Simulation summary

crystal, system, theory, remark, result
gaseous Ni(dmap)2, name: bis(1-dimethylamino-2-propoxo)nickel, PBE0-D3(BJ)//ωB97X-D3(BJ), not checked against measurements, VIE 6.30 eV; adiabatic ionisation potential (AIP) 6.07 eV; EA_adiab 0.17 eV; vertical detachment energy of the anion 0.49 eV
gaseous Mo(NtBu)2(NH2)2, name: diamidobis(tert-butylimido)molybdenum, B2GP-PLYP-D3(BJ)//ωB97X-D3(BJ), not checked against measurements; spin-contaminated, VIE 8.42 eV; adiabatic ionisation potential (AIP) 7.83 eV
gaseous GaMe2(OSiMe3), name: dimethyl(trimethylsiloxo)gallium, ωB97M-V//ωB97X-D3(BJ), not checked against measurements, VIE 9.53 eV; adiabatic ionisation potential (AIP) 8.69 eV; EA_adiab 0.15 eV; vertical detachment energy of the anion 1.19 eV
gaseous OsOF4, name: tetrafluorooxoosmium, PBE0-D3(BJ)//ωB97X-D3(BJ), not checked against measurements, VIE 11.23 eV; adiabatic ionisation potential (AIP) 10.89 eV; vertical electron affinity 2.50 eV; EA_adiab 3.28 eV; vertical detachment energy of the anion 3.94 eV